{"formula": "LuGaO3", "sg": "P63/mmc", "xc": "r²SCAN", "theoretical density [g/cm3]": 8.092, "average nearest-neighbor distance [angstrom]": 1.989, "lattice parameter along the a axis [angstrom]": 3.442, "lattice constant c [angstrom]": 11.71, "average nearest-neighbor distance at the 5-coordinate Ga site [angstrom]": 1.956, "lab value": "LuGaO3 (phase not stated): density = 8.8 g/cm³"}
{"formula": "LaRu4P12", "sg": "Im-3", "case": "+1% uniaxial strain along [001]", "xc": "r²SCAN", "theoretical density [g/cm3]": 5.721, "average nearest-neighbor distance [angstrom]": 2.360, "shortest Ru–neighbor distance in the first coordination shell [angstrom]": 2.363, "distance from Ru to its farthest first-shell neighbor [angstrom]": 2.376, "⟨ε⊥⟩ [%]": -0.240}
{"formula": "VNb3S4Se4", "sg": "P3m1", "xc": "PBE+D3(BJ)", "theoretical density [g/cm3]": 5.511, "average nearest-neighbor distance [angstrom]": 2.491, "lattice parameter along the a axis [angstrom]": 3.332, "lattice constant c [angstrom]": 24.25, "average nearest-neighbor distance at the 6-coordinate V site [angstrom]": 2.441}
{"formula": "CsCl-type TiCu", "case": "CsCl-type before relaxation", "xc": "PBE", "theoretical density [g/cm3]": 6.289, "average nearest-neighbor distance [angstrom]": 2.673, "lattice parameter along the a axis [angstrom]": 3.087, "shortest interatomic distance involving Cu [angstrom]": 2.673, "lab value": "TiCu (amorphous): density = 6.25 g/cm³"}